DFT results

According to r2SCAN+D3(BJ)+SOC, V2S3Se in P3m1 has a density of states within about 0.2 eV of the Fermi level of 0.227 states/eV per atom, a largest spin moment on one atom of 1.000 μB and a largest orbital moment on one atom, in size of 0.008 μB.
At the GGA-PBEsol level, monoclinic K2PdHg2Cl8 in No. 12 (remark: doubtful) shows a mean electron effective mass of 1.43 m_e.